DFT results

Formula & Space group & Method & a-axis length [Å] & Unit-cell parameter c [Å] & Calculated density [g/cm³] & Average nearest-neighbor distance ⟨d$_{NN}$⟩ [Å] & Mean interlayer spacing ⟨d⟩ [Å] \\
\hline
ScSbSe2Te & R3m & PBE+D3(BJ) & 4.010 & 28.64 & 5.649 & 2.760 & 9.547 \\